formula	space group	case	functional	remark	result
NbGaS2Se2	#6	-	PBE+D3(BJ)	-	V/N 22 Å^3/atom
rock-salt ScN	Fm-3m	(001) surface, 20.3 Å film	DFT (PBE)	-	work function Φ 3.6 eV
SiSn	Pmma	(001) surface, 18.1 Å film, hydrogen-capped	DFT (PBE)	-	VBM depth below vacuum 4.1 eV
Ni3Y2LuSb3	#156	-	DFT (PBE)	-	ΔEf -0.9 eV per atom
MoTaTe4	#187	neutral Ta antisite on the Mo site (Ta_Mo), calculated in a cell of 24 atoms	rev-vdW-DF2	-	mean outward relaxation of the nearest neighbours around the defect 0.034 Å; largest host-atom relaxation distance 0.034 Å
Bi2HgBa2	#72	-	MACE-MPA-0 (machine-learned potential)	-	bulk modulus K 23 GPa
Ti2PbSrO6	#123	-	DFT (r2SCAN)	-	V/N 12 Å^3/atom
NbTiCN	#160	Hf-on-Ti substitution (Hf_Ti), site fraction 1/7	DFT (PBEsol)	-	density of states within about 0.4 eV of the Fermi energy 0.333 states/eV per atom
In3AlP2AsSb	#8	-	PET-OMAD-S (machine-learned potential)	-	bulk modulus K 57 GPa
C40 chromium disilicide	-	(0001) surface plane, 10.5 Å thick film	DFT (LDA)	doubtful: it includes the strain energy of another functional's geometry	γ_surf 2.2 J/m2
monoclinic cesium dihydrogen phosphate	#11	neutral H monovacancy (V_H) (1-fold site), calculated in a cell of 32 atoms	DFT (LDA)	-	cell spin magnetic moment 1 μ_B; maximum spin magnetic moment on a single atom 0.447 μ_B
beta-aluminum fluoride	-	neutral F monovacancy (V_F) (site 2 of 4), calculated in a cell of 24 atoms	PBE+D3(BJ)	-	cell spin magnetic moment 1 μ_B; maximum spin magnetic moment on a single atom 0.306 μ_B
NbCrC2	#187	(11-20) surface plane, 8.7 Å thick film	DFT (PBEsol)	doubtful	work function Φ 3.8 eV
ZnMgO2	#123	-	SevenNet-0 (machine-learned potential)	-	maximum zone-centre phonon frequency ω_max of the modelled cell 458.3 cm^-1; ZnO–MgO mixing energy (Fm-3m endmembers as reference) -11.21 meV/atom
HfSSe	Cm	sheet, 1 layer	rev-vdW-DF2	-	computed lowest direct bandgap 0.726 eV
sodium iodide	-	(110) surface slab, ~11 Å thick	HSE06@PBE	-	computed lowest direct bandgap 4.105 eV